* rhombohedral GeTe, (11-20) slab: r²SCAN+rVV10 surface energy σ 0.5 J m⁻²
* LiMg4RhF12 (I41md), (211) surface: DFT (r2SCAN) (remark: may be polar) surface energy σ 0.8 J m⁻²
* KSnP (P63mc), (11-20) slab: r²SCAN+rVV10 surface energy σ 0.7 J m⁻²
* Zn3Ge5Re4O6N10 (R3m), (11-20) slab: DFT (r2SCAN) surface energy σ 2.0 J m⁻²
* Sc2CO (R-3m), (10-17) slab: DFT (r2SCAN) surface energy σ 1.6 J m⁻²
* SF6 (P-3m1), (02-21) surface: r²SCAN+rVV10 surface energy σ 0.1 J m⁻²
* Sr2MgSe3 (Cmc21), (100) surface: r²SCAN+rVV10 surface energy σ 0.5 J m⁻²
* ordered chalcopyrite ZnSnP2, (103) slab: r²SCAN+rVV10 surface energy σ 1.1 J m⁻²
* AgBiCu15Ga8Al7Te32 (P1), (110) slab: DFT (r2SCAN) (remark: perhaps lowered by a distortion) surface energy σ 0.3 J m⁻²
* Y4Hf6Ga2N5 (C2/m), (203) slab: DFT (PBEsol) surface energy σ 1.8 J m⁻²
* LaLuB2O6 (P-1), (100) slab: DFT (r2SCAN) surface energy σ 0.9 J m⁻²
* La4Ir9Si2 (P-3m1), (10-16) slab: r²SCAN+rVV10 surface energy σ 2.1 J m⁻²
* SrY3Zn2Si2Sb2 (R-3m), (0001) slab: DFT (r2SCAN) surface energy σ 1.0 J m⁻²
* InAl3O6 (R3), (0001) slab: DFT (r2SCAN) surface energy σ 1.6 J m⁻²
* Cs2Pt(CN)4 (I4/mcm), (112) slab: DFT (r2SCAN) surface energy σ 0.1 J m⁻²
* Sc2Ti3Ge3 (P63/mcm), (10-12) slab: DFT (r2SCAN) surface energy σ 1.2 J m⁻²